Calculated properties

Formula; Symmetry; System; Theory; Result
zirconium platinum germanide (ZrPtGe); F-43m; +1% (111) biaxial strain; GW (G₀W₀@PBE); calculated direct gap E_g,dir 2.298 eV
cadmium telluride (CdTe); -; -2% (001) biaxial strain; PET-MAD-S 1.6 (machine-learned potential); "strain energy 2.800 meV per atom; ⟨σ_∥⟩ (tension positive) -0.701 GPa"
ruthenium boride (RuB2); Pmmn; -; PBEsol; formation enthalpy -0.32 eV/atom
brucite MgH2O2; -; -; PBEsol+D3(BJ); hole eff. mass (directional harmonic avg.) 1.261 m0